{"compound": "SnGeO4", "space_group": "Pmn21", "system": "uniaxially strained by +4.5% along [100]", "method": "DFT (PBEsol)", "longest distance from Ge to its first shell of neighbours [Å]": 2.015, "mean transverse strain [%]": -1.500}
{"compound": "PtNiGe2", "space_group": "Pmc21", "method": "DFT (PBE)", "longest distance from Ge to its first shell of neighbours [Å]": 2.964}
{"compound": "GeC (germanium carbide)", "space_group": "Pm", "system": "uniaxially strained by +0.5% along [100]", "method": "DFT (PBE)", "longest distance from Ge to its first shell of neighbours [Å]": 2.229}
{"compound": "Co2SiGe", "space_group": "Pmc21", "system": "uniaxially strained by +0.8% along [100]", "method": "DFT (PBE)", "longest distance from Ge to its first shell of neighbours [Å]": 2.685, "mean transverse strain [%]": -0.256}
{"compound": "NiPt2Ge2", "space_group": "Amm2", "system": "uniaxially strained by -0.5% along [100]", "method": "DFT (PBE)", "longest distance from Ge to its first shell of neighbours [Å]": 2.750, "mean transverse strain [%]": 0.262}
{"compound": "Ge3SiO8", "space_group": "C2/m", "system": "uniaxially strained by -2.4% along [001]", "method": "r2SCAN meta-GGA", "longest distance from Ge to its first shell of neighbours [Å]": 1.901, "mean transverse strain [%]": 0.751}
{"compound": "Al2Li2SiGe3O12", "space_group": "P1", "method": "DFT (PBE)", "longest distance from Ge to its first shell of neighbours [Å]": 1.788}
{"compound": "Sn3GeSi2N8", "space_group": "Pm", "system": "uniaxially strained by -1% along [001]", "method": "DFT (PBE)", "longest distance from Ge to its first shell of neighbours [Å]": 1.878, "mean transverse strain [%]": 0.355}
{"compound": "NiPdGeSi", "space_group": "Pm", "system": "pressurized to 3 GPa", "method": "r2SCAN meta-GGA", "longest distance from Ge to its first shell of neighbours [Å]": 2.788, "change in volume [%]": -1.846}
{"compound": "GeSi5N8", "space_group": "Pm", "system": "(010) plane strained biaxially by -1.5%", "method": "DFT (PBEsol)", "longest distance from Ge to its first shell of neighbours [Å]": 1.818, "strain normal to the (010) plane [%]": 0.685}
{"compound": "NiIrGeSi", "space_group": "Pmc21", "method": "DFT (PBEsol)", "longest distance from Ge to its first shell of neighbours [Å]": 2.763}
{"compound": "Sn2Ge3Te5", "space_group": "C2/m", "system": "(001) plane strained biaxially by +1%", "method": "DFT (PBEsol)", "longest distance from Ge to its first shell of neighbours [Å]": 3.036, "strain normal to the (001) plane [%]": -0.607}
{"compound": "Sn2SiGe3", "space_group": "Imm2", "system": "(001) plane strained biaxially by -0.5%", "method": "DFT (PBEsol)", "longest distance from Ge to its first shell of neighbours [Å]": 2.620, "strain normal to the (001) plane [%]": 0.427}
{"compound": "Mg10GeBi", "space_group": "C2", "system": "at 4.5 GPa", "method": "DFT (PBE)", "longest distance from Ge to its first shell of neighbours [Å]": 3.127, "change in volume [%]": -8.984}
{"compound": "GeSi2N4", "space_group": "Pm", "system": "(100) plane strained biaxially by -1.6%", "method": "DFT (PBE)", "longest distance from Ge to its first shell of neighbours [Å]": 1.865, "strain normal to the (100) plane [%]": 1.224}
{"compound": "SnGe", "space_group": "Cm", "system": "(001) plane strained biaxially by +0.5%", "method": "DFT (PBE)", "longest distance from Ge to its first shell of neighbours [Å]": 3.324, "strain normal to the (001) plane [%]": -0.447}
{"compound": "SnGeSc4Te8", "space_group": "C222", "system": "(001) plane strained biaxially by +1%", "method": "DFT (PBE)", "longest distance from Ge to its first shell of neighbours [Å]": 3.068, "strain normal to the (001) plane [%]": -0.708}
{"compound": "MoGeSi", "space_group": "P21/m", "system": "+1% uniaxial strain along [100]", "method": "DFT (PBE)", "longest distance from Ge to its first shell of neighbours [Å]": 3.066, "mean transverse strain [%]": -0.223}
{"compound": "Si3GeSn2", "space_group": "Imm2", "system": "+1.5% biaxial strain in the (001) plane", "method": "DFT (PBEsol)", "longest distance from Ge to its first shell of neighbours [Å]": 2.620, "strain normal to the (001) plane [%]": -1.333}
{"compound": "Ta2GeTe", "space_group": "Imm2", "method": "DFT (PBEsol)", "longest distance from Ge to its first shell of neighbours [Å]": 2.646}
{"compound": "C54 titanium digermanide", "method": "DFT (PBEsol)", "longest distance from Ge to its first shell of neighbours [Å]": 2.879}
{"compound": "Si2GeO6", "space_group": "C2", "system": "+3.6% biaxial strain in the (001) plane", "method": "DFT (PBEsol)", "longest distance from Ge to its first shell of neighbours [Å]": 1.760, "strain normal to the (001) plane [%]": -1.350}
{"compound": "AlGeSiO6", "space_group": "P2", "system": "-0.8% biaxial strain in the (001) plane", "method": "DFT-LDA", "longest distance from Ge to its first shell of neighbours [Å]": 1.745, "strain normal to the (001) plane [%]": 1.190}
{"compound": "Si3C2Ge", "space_group": "Imm2", "method": "DFT (PBEsol)", "longest distance from Ge to its first shell of neighbours [Å]": 2.379}